Computed values

1. tetragonal Y₄CS₃ (I4/mmm, tetragonal), (100) slab, 10.8 Å film: DFT (r2SCAN) average nearest-neighbor distance 2.547 angstrom, distance between the top and bottom atomic planes of the slab 8.507 angstrom, shortest nearest-neighbor distance 2.346 angstrom
2. cubic AgBC₄N₄ (P4̄3m, cubic), Al_C center, 1 in 16: TASK total spin moment per cell 0.996 μ_B, max. atomic spin moment ms 0.662 μ_B
3. CaZn2GaAl (Imm2), (100) surface, 6.1 Å film: r²SCAN+rVV10 average DOS within approximately ±0.2 eV of the Fermi level 0.524 states/eV per atom
4. cubic CaRh₃O₄ (Pm3̄n, cubic), F_O center, 1 in 16: DFT (r2SCAN) ΔE_sub -0.31 eV